Relaxed structures from a DFT study of a free-standing 1.1 nm thick (11-20) film of Co (P63/mmc); 9 atomic layers

They can include metastable forms, forms that only their symmetry keeps from distorting, and reference structures, such as a clean host or a free molecule. Many lattices were held, and may come from another functional.

A film (18 Co atoms, net moment 29.8 μB), relaxed in PBEsol:
18
Lattice="3.9624 0 0 0 4.2505 0 0 0 24.8" pbc="T T F"
Co 2.972 0.674 7.576
Co 0.991 3.577 7.576
Co 0.991 1.422 8.672
Co 2.972 2.829 8.672
Co 2.972 0.71 9.944
Co 0.991 3.54 9.944
Co 0.991 1.418 11.168
Co 2.972 2.832 11.168
Co 2.972 0.715 12.4
Co 0.991 3.536 12.4
Co 0.991 1.418 13.632
Co 2.972 2.832 13.632
Co 2.972 0.71 14.856
Co 0.991 3.54 14.856
Co 0.991 1.422 16.128
Co 2.972 2.829 16.128
Co 2.972 0.674 17.224
Co 0.991 3.577 17.224
